First-principles data

W substituting for Ru at the Σ3 (112)[1-10] symmetric tilt grain boundary in CsCl-type RuAl, one solute atom per 0.87 nm² by RPBE (remark: not checked against measurements) → impurity segregation energy at the most favourable site with respect to a substitutional lattice site in bulk RuAl (negative = exothermic) -0.66 eV